Computed values

Q: What does r²SCAN give for Sc2In2BN5 (R3m) (remark: doubtful)?
A: The mean electron effective mass is 0.47 electron masses.

Q: What does LDA give for CaMg2Bi2 (P-3m1) ((0001) in-plane biaxial strain of -0.75%)?
A: The computed band gap is 0.7 eV.